DFT results

formula	symmetry	system	theory	result
Sn3TiS7Te	P3m1	-	rVV10	elastic constant C33 34.37 GPa; elastic constant C44 9.43 GPa; ν_H 0.269
Nb₂W₃Ta₂	#166	-	PBEsol	elastic constant C33 320.7 GPa; elastic constant C44 78.03 GPa; ν_H 0.372; longitudinal acoustic velocity (polycrystalline average) 4.645 km/s; speed of sound (shear waves, polycrystal) 2.099 km/s; Debye temperature (elastic) 276.3 K
Ga₃CoLa	#107	-	PBEsol	elastic constant C33 137.4 GPa; elastic constant C44 40.50 GPa; intraband plasma frequency ω_p (isotropic average) 4.091 eV; free-carrier plasma energy in the ab plane 4.411 eV; intraband plasma frequency ω_p (E ∥ c) 3.361 eV; ρ_0λ averaged over transport directions 11.53 10⁻¹⁶ Ω m²
WNbS2Se2	R3m	-	rVV10	elastic constant C33 55.21 GPa; elastic constant C44 11.94 GPa; ν_H 0.262
ordered Mg₀.₅Cd₀.₅CN₂	#166	1:1 superlattice	PBEsol	elastic constant C33 319.0 GPa; elastic constant C44 7.71 GPa; ν_H 0.386
Au₃RbTe₂	#164	-	PBEsol	elastic constant C33 12.11 GPa; elastic constant C44 15.31 GPa; ν_H 0.298; longitudinal acoustic velocity (polycrystalline average) 1.668 km/s; speed of sound (shear waves, polycrystal) 0.895 km/s; Debye temperature (elastic) 93.77 K
VCs₂OF₅	#107	-	PBEsol	elastic constant C33 24.02 GPa; elastic constant C44 6.34 GPa; ν_H 0.333; longitudinal acoustic velocity (polycrystalline average) 2.498 km/s; speed of sound (shear waves, polycrystal) 1.249 km/s; Debye temperature (elastic) 154.1 K
LaY4Cd	P4/mmm	-	HSE06	elastic constant C33 51.20 GPa; elastic constant C44 36.54 GPa; ν_H 0.242; longitudinal acoustic velocity (polycrystalline average) 3.711 km/s; speed of sound (shear waves, polycrystal) 2.165 km/s; Debye temperature (elastic) 224.5 K
ScZrAl	P4/nmm	-	PBEsol	elastic constant C33 123.1 GPa; elastic constant C44 67.29 GPa; intraband plasma frequency ω_p (isotropic average) 2.974 eV; free-carrier plasma energy in the ab plane 3.416 eV; intraband plasma frequency ω_p (E ∥ c) 1.786 eV; ρ_0λ averaged over transport directions 19.37 10⁻¹⁶ Ω m²
CaS2O6	R3	-	rVV10	elastic constant C33 20.72 GPa; elastic constant C44 1.93 GPa; ν_H 0.302
WCdBa₂O₆	#87	-	r²SCAN	elastic constant C33 214.9 GPa; elastic constant C44 32.67 GPa; ν_H 0.345; longitudinal acoustic velocity (polycrystalline average) 5.082 km/s; speed of sound (shear waves, polycrystal) 2.470 km/s; Debye temperature (elastic) 337.3 K
Ga3Al2P2Bi3	R3m	-	PBEsol	elastic constant C33 103.1 GPa; elastic constant C44 23.43 GPa; ν_H 0.296; longitudinal acoustic velocity (polycrystalline average) 3.824 km/s; speed of sound (shear waves, polycrystal) 2.058 km/s; Debye temperature (elastic) 228.5 K
ZnCaSi	#109	-	HSE06	elastic constant C33 160.1 GPa; elastic constant C44 35.84 GPa; ν_H 0.248; longitudinal acoustic velocity (polycrystalline average) 5.559 km/s; speed of sound (shear waves, polycrystal) 3.220 km/s; Debye temperature (elastic) 382.2 K
TlKH₂Br₄	#97	-	B3LYP	elastic constant C33 15.05 GPa; elastic constant C44 2.71 GPa; ν_H 0.319; longitudinal acoustic velocity (polycrystalline average) 2.122 km/s; speed of sound (shear waves, polycrystal) 1.094 km/s; Debye temperature (elastic) 116.0 K
SnCaTe₂	#123	-	LDA	elastic constant C33 126.4 GPa; elastic constant C44 13.20 GPa; ν_H 0.268; longitudinal acoustic velocity (polycrystalline average) 3.834 km/s; speed of sound (shear waves, polycrystal) 2.158 km/s; Debye temperature (elastic) 229.4 K
ordered Sr₀.₅Ca₀.₅AuAl	#164	-	PBEsol	elastic constant C33 58.30 GPa; elastic constant C44 25.74 GPa; intraband plasma frequency ω_p (isotropic average) 4.743 eV; free-carrier plasma energy in the ab plane 5.281 eV; intraband plasma frequency ω_p (E ∥ c) 3.421 eV; ρ_0λ averaged over transport directions 13.71 10⁻¹⁶ Ω m²
Cu₂LaGeSi	#107	-	HISS	elastic constant C33 159.8 GPa; elastic constant C44 88.70 GPa; ν_H 0.228; longitudinal acoustic velocity (polycrystalline average) 5.363 km/s; speed of sound (shear waves, polycrystal) 3.183 km/s; Debye temperature (elastic) 403.6 K
ordered AlP₀.₅As₀.₅	#166	-	PBEsol	elastic constant C33 148.1 GPa; elastic constant C44 59.35 GPa; ν_H 0.280; longitudinal acoustic velocity (polycrystalline average) 6.507 km/s; speed of sound (shear waves, polycrystal) 3.596 km/s; Debye temperature (elastic) 464.1 K
WSnSrO₆	#149	-	vdW-DF2	elastic constant C33 86.15 GPa; elastic constant C44 36.58 GPa; ν_H 0.299; longitudinal acoustic velocity (polycrystalline average) 4.886 km/s; speed of sound (shear waves, polycrystal) 2.614 km/s; Debye temperature (elastic) 348.8 K
scheelite-type silver pertechnetate	#88	-	PBEsol	elastic constant C33 73.03 GPa; elastic constant C44 9.14 GPa; ν_H 0.401; longitudinal acoustic velocity (polycrystalline average) 3.392 km/s; speed of sound (shear waves, polycrystal) 1.380 km/s; Debye temperature (elastic) 197.6 K
SrNa₂AsF	#123	-	PBEsol	elastic constant C33 84.37 GPa; elastic constant C44 23.39 GPa; ν_H 0.202; longitudinal acoustic velocity (polycrystalline average) 4.731 km/s; speed of sound (shear waves, polycrystal) 2.892 km/s; Debye temperature (elastic) 345.3 K
Mg₂Hf₃	#166	-	PBEsol	elastic constant C33 170.2 GPa; elastic constant C44 40.85 GPa; ν_H 0.349; longitudinal acoustic velocity (polycrystalline average) 3.625 km/s; speed of sound (shear waves, polycrystal) 1.745 km/s; Debye temperature (elastic) 212.0 K
ZrNbAl	P63/mmc	-	PBEsol	elastic constant C33 318.8 GPa; elastic constant C44 55.37 GPa; ν_H 0.288; longitudinal acoustic velocity (polycrystalline average) 5.979 km/s; speed of sound (shear waves, polycrystal) 3.262 km/s; Debye temperature (elastic) 411.1 K
Pt₂Mo₅Ti	#115	-	PBEsol	elastic constant C33 455.6 GPa; elastic constant C44 70.71 GPa; ν_H 0.338; longitudinal acoustic velocity (polycrystalline average) 5.634 km/s; speed of sound (shear waves, polycrystal) 2.787 km/s; Debye temperature (elastic) 375.6 K